DFT results

Task: estimate the r2SCAN+rVV10//rev-vdW-DF2 result for the reaction CHCHCH* → CHCHC* + H* on Al-terminated NiAl(100) (remark: the same calculation in rev-vdW-DF2 missed its lab check).
Answer: forward barrier Ea,fwd, referenced to the adsorbed reactant 2.21 eV

Q: What does r²SCAN give for an ordered alloy with Ga substituting for 1 of 16 Ru atoms in elemental ruthenium [P6_3/mmc, no. 194] (neutral Ru15Ga cell of symmetry P-6m2, in tension along [0001], other stresses relaxed) (remark: run without spin, though a magnetic state lies lower at the highest stress)?
A: The separation of the neighboring ruthenium atoms pulled apart most under tensile loading to 12.5% strain is 3.006 Å, the separation of the neighboring ruthenium atoms pulled apart most under tensile loading to 15% strain is 3.098 Å and the separation of the neighboring ruthenium atoms pulled apart most under tensile loading to 17.5% strain is 3.188 Å.

Task: estimate the r²SCAN result for C on N's site next to interstitial H in wurtzite AlN [P63mc] (charge +4, C1 symmetry, local vibrational mode: the 3rd highest of 4, a bend or wag of H across its bond to C) (remark: the structure may be metastable in r2SCAN).
Answer: proportion of the vibrational mode's kinetic energy localised on the hydrogen of the defect 0.84, proportion of the vibrational mode's kinetic energy localised on the carbon of the defect 0.10, modal KE fraction (N neighbour, 1.64 Å from defect C) 0.05 and tilt of the defect H atom's oscillation direction away from the c-axis 89 °

Q: What does r2SCAN on HSE06 geometries give for the Cu-Na pair (Cu_Zn–Na_Zn) in wurtzite zinc monoxide [P6_3mc, no. 186] (charge -1, spin 1/2, about Cs symmetry, nucleus: Zn with 4 O at 1.92 to 1.98 Å, 3.2 Å from the atom with the most spin, mean of 2 alike)?
A: The eQV_zz/h (⁶⁷Zn) is -8.83 MHz and the site spin magnetisation (Voronoi-cell integration) is 0.003 electrons.

Q: What does PBEsol on r2SCAN geometries give for Li_i migration in niobium subnitride [P-31m, no. 162] (remark: not checked against measurements)?
A: The in-plane migration barrier, (001) plane is 1.36 eV, the Em (3D) is 1.61 eV and the highest saddle-point energy along the Li diffusion path relative to bulk Li is 5.01 eV.

Task: estimate the RPBE//rev-vdW-DF2 result for decomposition of adsorbed CHCHCCH to adsorbed C2H2 and adsorbed CHC on the Ir(100) surface (remark: not checked against measurements).
Answer: energy change of the surface reaction, each species adsorbed on its own -0.29 eV

Q: What does PBEsol on r2SCAN+rVV10 geometries give for a substrate-free HfO2 film 6 cation layers thick, cut parallel to the (001) plane of the antipolar Pbca crystal (indexed on a 10.0 × 5.2 × 5.0 Å cell, bare, doped with 2 Al for Hf and 1 O vacancy per 52 Å² cell, dopants in the second cation layer) (remark: the same calculation in r2SCAN+rVV10 missed its lab check; includes a move of the O vacancy to the surface; the doped film is only metastable with the dopants in the middle)?
A: The dopant segregation energy referenced to the central layers of the film (negative values favour segregation) is -0.836 eV per Al.

Task: estimate the r2SCAN ΔSCF on r2SCAN+rVV10 geometries result for a C atom (bonded to 2 H and 2 C; one of 2 alike) of intact adsorbed butanal on Mo(110)-(2×1) with 0.5 ML of O in threefold hollow sites (coverage 0.89 per nm²) (remark: not checked against measurements).
Answer: core-level C 1s binding-energy shift (relative to C bonded to 2 H and 2 C in gaseous butanal, a mean over 2 such atoms, after adding the adsorbate-free surface's work function) -1.56 eV, initial-state part of the C 1s shift (relative to C bonded to 2 H and 2 C in gaseous butanal, a mean over 2 such atoms, after adding the adsorbate-free surface's work function) 0.33 eV and final-state (screening) part of the C 1s shift (relative to C bonded to 2 H and 2 C in gaseous butanal, a mean over 2 such atoms, after adding the adsorbate-free surface's work function) -1.89 eV

Q: What does optB88-vdW//rev-vdW-DF2 give for AlClI adsorbed on Al-terminated Ni2Al3(10-11) (remark: the same calculation in rev-vdW-DF2 missed its lab check)?
A: The E_form using solid Al and HCl, HI and H2 gases as references is -3.77 eV.

Task: estimate the r²SCAN result for the Cl-H pair (Cl_Se–H_i) in 2H-tungsten(IV) selenide [P6_3/mmc, no. 194] (2H polytype, at the measured lattice, charge 0, Cs symmetry, local vibrational mode: the 2nd highest of 3, a bend or wag of H across its bonds to W and Cl).
Answer: harmonic wavenumber 781 cm-1 and harmonic vibrational frequency of the deuterated defect (H → D) 559 cm-1

Q: What does ωB97M-V/C-PCM//B3LYP-D4 give for the wet chemical oxidation of the Si-Si bond in silicon (cluster model Si(SiH3)(OH)2-SiH3) by aqueous HO2⁻ (6 further explicit waters, etchant at 1 mol/L, multistep oxidation) (remark: this method missed its lab check; the change with temperature is unreliable)?
A: The per-bond log10 TST rate (rate in s⁻¹) for 1 M etchant at T = 80 °C is 7.3.

Q: What does r²SCAN give for the Cl-decorated •Ge≡Ge_3 center in the near-interface region of a HfO2/Ge(001) stack (0.4 Å into the Ge from interface 1, the upper (001) face of Ge against HfO2) (remark: one site in one model; one charge is only metastable; a lower structure may be missing; the passivant also bonds to other atoms; the same calculation in HSE06 missed its lab check)?
A: The trap energy ET − EV for the +2/0 transition, referenced to the Ge valence band is -0.80 eV.

Task: estimate the r2SCAN with a full core hole result for an O atom (neighbours Ga at 2.00 Å (which has 5 O), In at 2.11 Å (6 O), In at 2.16 Å (6 O), In at 2.21 Å (5 O)) in amorphous oxide of In and Ga in the atomic ratio 2:1 (defect-free, quenched sample 7, 1 eV broadening, energy scale calibrated to ZnO's measured peak) (remark: not checked against measurements; a learned potential made the glass).
Answer: oxygen K-edge photoabsorption cross section at peak 1 of 3 0.96 Mb, O K-edge absorption cross section at the 2nd of 3 peaks 0.72 Mb and maximum cross-section of the 3rd of 3 peaks in the O K-edge absorption spectrum 0.85 Mb

Task: estimate the HSE06 result for the As-Cl pair (As_Si–Cl_C) in 4H-carborundum (4H polytype, charge +1, spin 1/2, on the hexagonal site of C and the hexagonal site of Si, about Cs symmetry, nucleus: C with 4 Si at 1.86 to 1.89 Å, 4.39 Å from the atom with the most spin, mean of 2 alike).
Answer: carbon-13 contact hyperfine coupling 24.0 MHz, dipolar ¹³C hyperfine coupling constant T (A∥ = a_iso + 2T) 1.06 MHz, site spin magnetisation (Voronoi-cell integration) 0.013 electrons, net s-electron spin within the atom's projector augmented-wave sphere 0.004 electrons and atomic p spin population ρp (PAW sphere) 0.005 electrons

Task: estimate the r2SCAN+rVV10 result for the band of the torsion of CH3 bonded to N (one mode per cell) at the reacting site after the step Hf(NEtMe)4 → Hf(NEtMe)3* + NEtMe* on p(2×2) buckled-dimer reconstruction of clean Si(100) (1.2 nm² cell) (remark: not checked against measurements; the product may have lower forms).
Answer: IR intensity per cell from the dynamic dipole normal to the surface 0.0 km/mol

Q: What does r2SCAN ΔSCF on r2SCAN+rVV10 geometries give for a Cl atom (in Cl5W; bonded to W; one of 3 alike) of reacted WCl6 (split into Cl5OW (with O from the slab, on Al) and Cl (on Al)) on pristine (0001) facet of α-phase Al2O3 (coverage 0.73 per nm²) (remark: its lab check passed, but had no case like this; other products may be lower; less sure, as electrons probably drifted into a level that the hole pulls down)?
A: The Cl 2p3/2 BE (vs. E_vac of the adsorbate-free surface, one-point calibration to experiment) is 204.61 eV.

Q: What does ωB97M-V/SMD//B3LYP-D4 give for the first intermediate in the aqueous cleavage of the Ge-O bond of GeF3-OSi(OH)3 (a cluster model of a silicate of Ge) by HF2⁻ (3 further explicit waters, etchant at 1 mol/L, associative path; at this point: adduct)?
A: The Ge–O(leaving group) Wiberg bond index is 0.73, the net atomic charge of the germanium centre from intrinsic atomic orbitals is 1.92 e and the IAO charge on the leaving O is -0.99 e.

Task: estimate the HSE06-D3(BJ)//r2SCAN+rVV10 result for the etch step (*O)2Si(OH)2 + H2O(g) + H2O(g) → (*O)Si(OH)3 + *OH + H2O(g) (H2O breaking the Si-O back bond, with a second H2O as the proton's relay) on amorphous SiO2 surface with an OH density of 4.1 nm⁻² (at a site where one Si atom starts bonded to O at 1.60, O at 1.63, O at 1.64, O at 1.64 Å, 1.45 nm² cell) (remark: not checked against measurements; one patch of a glass that a learned potential made; one site of one small amorphous model; the surface is metastable, as it has a lower form).
Answer: overall reaction energy, separated reactants to separated products -0.14 eV, reaction energy ΔE = E(separated products) − E(separated reactants), best site found -0.42 eV and ΔE from separated reactants to adsorbed products, prior to desorption -0.84 eV

Q: What does PBEsol on HSE06 geometries give for the Hf-N pair (Hf_Y–N_O) in cubic yttrium(III) oxide [Ia-3, no. 206] (charge +1, spin 1/2, on the Y site with 6 O at a mean 2.28 Å, about C1 symmetry, nucleus: Hf with 5 O at 2.10 to 2.18 Å and 1 N at 2.14 Å, part of the defect, 2.14 Å from the atom with the most spin) (remark: the isotropic part lacks core polarization)?
A: The A_iso(¹⁷⁷Hf) is -27.1 MHz and the axial part (A∥ − A_iso)/2 of the ¹⁷⁷Hf hyperfine tensor is -0.40 MHz.

Q: What does HSE06 at r2SCAN's lattice give for O on F's site next to O on F's site in CaF2 [Fm-3m] (charge +1, D2h symmetry)?
A: The O-O bond distance at the defect site is 1.317 Å.

Q: What does optB88-vdW//rev-vdW-DF2 give for Rh(acac) adsorbed on Rh(100) (acac: acetylacetonate) (remark: the same calculation in rev-vdW-DF2 missed its lab check)?
A: The E_form using solid Rh and CH4, H2O and H2 gases as references is 4.30 eV.

Task: estimate the r2SCAN+rVV10 result for Mg_3 on TiN(111):O, with O in all sites of the next N layer (unreacted with the surface) (remark: this method missed its lab check; an idealized termination).
Answer: E_upright/heaped − E_flat 1.50 eV

Q: What does r2SCAN+rVV10 on rev-vdW-DF2 geometries give for an ordered monolayer of the carboxylic acid C13H23F3O2 (R-COOH → RCOO* + ½ H2, R = 12,12,12-trifluorododecyl) on bare Pt(111) (5 molecules per nm², 1 per cell) (remark: this kind of calculation missed its lab check; such changes were mostly too negative)?
A: The overlayer-induced change in work function ΔW is -0.33 eV.

Task: estimate the r2SCAN+rVV10 on rescaled rev-vdW-DF2 geometries result for Pt substituting for one Si atom at a depth of 4.5 Å in Mo/Si-terminated tetragonal MoSi2(110) (remark: the same calculation in rev-vdW-DF2 missed its lab check on pure metals).
Answer: E_f(Pt_Si) with respect to solid Pt and Si 2.52 eV

Q: What does RPBE//rev-vdW-DF2 give for adsorbed SiCl2 on the Ni-terminated δ-phase Ni2Si(100) slab (lattice parameters b < a < c) with a preadsorbed Si coverage of 13.4 nm⁻² (1.05 nm² cell) (remark: the same calculation in rev-vdW-DF2 missed its lab check on clean surfaces; the surface itself rearranges; the layer rearranges into a higher form than its reference, and a lower one may exist)?
A: The chemisorption or physisorption energy (negative if bound) is -1.56 eV and the E_ads − E_ads(clean surface), positive if weaker is 0.31 eV.

Task: estimate the HSE06 on r2SCAN+rVV10 geometries result for single-layer α-In2Se3-structured GaInSe3 with atomic planes Se/Ga/Se/In/Se from the bottom up (relaxed from a polar start, fourfold metal below and sixfold above) (remark: not checked against measurements).
Answer: out-of-plane 2D polarisation (positive upwards) -12.72 pC/m and electrostatic potential difference (top vacuum minus bottom vacuum) -1.436 V

Task: estimate the r2SCAN with semicore states result for an In atom (bonded to 6 O at 2.08 to 2.47 Å) in amorphous In-Ga-Zn oxide (In:Ga:Zn = 2:3:1) (defect-free, quenched sample 8) (remark: such values missed their lab check, which had only other elements; a learned potential made the glass).
Answer: QCC C_Q for In-115 -276 MHz

Task: estimate the transition-state theory with Eckart tunneling on ωB97M-V//ωB97X-D3(BJ) result for the ligand exchange Pt(acac)2 + SiCl4 → Pt(acac)Cl + SiCl3OC(CH3)(CHC(CH3)(O)) in the gas phase (acac: acetylacetonate) (remark: not checked against measurements).
Answer: log10 of the high-pressure-limit rate constant (cm³ molecule⁻¹ s⁻¹) at 100 °C -31.4, log10 of the high-pressure-limit rate constant (cm³ molecule⁻¹ s⁻¹) at 200 °C -28.0, log10 of the high-pressure-limit rate constant (cm³ molecule⁻¹ s⁻¹) at 300 °C -25.8 and log10 of the high-pressure-limit rate constant (cm³ molecule⁻¹ s⁻¹) at 400 °C -24.2

Task: estimate the HSE06 on r2SCAN geometries result for an O vacancy holding one H (charge 0; with one electron trapped on metals) in amorphous oxide of In and Zn in the atomic ratio 5:1 (remark: not checked against measurements; a learned potential made the glass; such forms are almost never the stable ones; most sites may ionize in a larger cell; some sites ionize in HSE06; some sites have a separate and much higher structure than the next lower charge's).
Answer: σ of the entire EPR pattern (In, Ga and H hfs), avg. of 7 sites 322.1 mT, σ of the entire EPR pattern (In, Ga and H hfs), min of 7 sites 178.4 mT, σ of the entire EPR pattern (In, Ga and H hfs), max of 7 sites 454.3 mT and SD (1σ) of the rms width of the whole EPR hyperfine pattern (In, Ga and H nuclei, 7 sites) 103.5 mT

Task: estimate the r2SCAN+rVV10 on rev-vdW-DF2 geometries result for an ordered monolayer of the carboxylic acid C19H38O2 (R-COOH → RCOO* + H*, R = octadecyl, H* on a surface anion) on pristine GaN(10-10) (remark: this kind of calculation missed its lab check).
Answer: optimal packing density among 2.43, 3.04 and 4.06 (lowest energy per molecule) 3.04 molecules/nm²

Q: What does HSE06 on r2SCAN geometries give for ZnSe (space group F-43m) doped with Cu to 1.4×10²¹ cm⁻³ (6.25% substitution of Zn) (periodic array of neutral dopants, at the undoped r2SCAN lattice, no spin-orbit coupling) (remark: not checked against measurements; the mass is rough, as the band is strongly mixed)?
A: The ratio of doped to pristine band group velocity at the Fermi level, with supercell folding corrected for is 0.96.

Task: estimate the RPBE on r2SCAN geometries result for Na on Ti's site in amorphous TiB2 (mean over sites) (remark: not checked against measurements; a learned potential made the glass).
Answer: substitution energy relative to bulk Na and bulk Ti 3.65 eV